Computed values

With r²SCAN, we obtain for NaLaTe2 (space group R-3m) (element: Na) a r²SCAN minimum phonon wavenumber (q = 0 optical modes and cell-doubling modes) of 27 cm⁻¹. With r²SCAN, we obtain for YThSb2 (yttrium thorium antimonide) (space group No. 166) a ρ(300 K) of 20.4 μΩ-cm. Calculations on Na3SbS3 (space group P213) with HSE yield a computed direct band gap of 3.33 eV. Calculations on MgNbPt intermetallic (space group No. 216) with GGA-PBE yield a density ρ of 8.71 g/cm^3, a decomposition energy (negative if stable) of 326 meV/atom, a cohesive energy (E_coh) of 4.95 eV/atom and a N(EF) of 1.25 per eV per atom.